Computed values

Al1 F6 La1 (space group R$\bar{3}$) by r2SCAN meta-GGA (remark: doubtful) => hole eff. mass (directional harmonic avg.) 5.845 mₑ
LiAg3TiS4 (space group P-43m) by DFT (PBEsol) => hole eff. mass (directional harmonic avg.) 0.643 mₑ, G$_{Hill}$ 14.72 GPa, Hill Young's modulus E$_H$ 39.25 GPa, single-crystal elastic constant C11 73.19 GPa, single-crystal elastic constant C12 22.40 GPa, single-crystal elastic constant C44 10.04 GPa